DFT results

HSE06 ΔSCF on r²SCAN geometries predicts that the nearest metal to an H on metal at an O vacancy holding one H (charge +1) in melt-quenched amorphous InGaZnO4 (quench rate 3 K/ps) (remark: not checked against measurements; a learned potential made the glass; without the cell's charged background, about 0.2 eV higher per unit of positive charge; some sites include a lasting rearrangement of the glass) has a Zn 2p core-level shift (CLS) averaged over 9 Zn sites and referenced to the mean Zn binding energy in the defect-free film of 0.29 eV, a minimum Zn 2p core-level binding-energy shift over 9 Zn sites (relative to the Zn mean in the defect-free film) of -0.12 eV and an E_b(Zn 2p, highest of 9 Zn sites) − E_b(Zn 2p, defect-free film mean) of 0.73 eV.
LAK ΔSCF on r²SCAN geometries predicts that a Zn atom (with a share of the trapped electrons; neighbours O at 1.90 and 2.13 Å; nearest metal Zn at 2.38 Å; 1.71 Å from the defect) at an O vacancy with one H 4.0 Å away (charge -1; as H on metal; the missing O was bonded to 1 Ga and 2 Zn; the metals nearest to the vacant site are Zn at 1.4 Å, Zn at 1.7 Å, Ga at 2.1 Å, Ga at 3.1 Å and Zn at 3.2 Å) in amorphous GaZnO_x (Ga/Zn = 1/2) (remark: not checked against measurements; a learned potential made the glass; metals trap two of the electrons, and in HSE06 such forms are almost never as stable as charge +1; without the cell's charged background, about 0.2 eV higher per unit of positive charge) has a zinc 2p core-level binding energy minus its mean value in the film without defects of 0.02 eV.